Calculated properties

reduced-density amorphous InGaZnO4 (ρ = 5.24 g cm⁻³), In atom (with a share of the trapped electrons; neighbours O at 2.09, 2.18, 2.19 and 2.19 Å; nearest metal In at 2.86 Å; 2.59 Å from the defect) at interstitial H (charge -1; as a hydroxyl; nearest metals In at 2.6 Å, Zn at 2.6 Å, Ga at 3.0 Å, Ga at 3.0 Å and Ga at 3.1 Å) by LAK ΔSCF on r2SCAN geometries (remark: not checked against measurements; a learned potential made the glass; metals trap two of the electrons, and in HSE06 such forms are almost never as stable as charge +1; without the cell's charged background, about 0.2 eV higher per unit of positive charge) => core-level In 3d binding-energy shift (relative to its element's mean in the defect-free film) -0.40 eV